First-principles data

Task: estimate the r2SCAN on HSE06 geometries result for a Tc-on-In substitution (TcIn) in bixbyite indium oxide (q = +1, S = 3/2, 6-fold coordinated In site with a mean O–In distance of 2.18 Å, approximate S6 symmetry).
Answer: total net spin on indium atoms 0.09 electrons, total net spin on oxygen atoms 0.51 electrons and total net spin on technetium atoms 2.41 electrons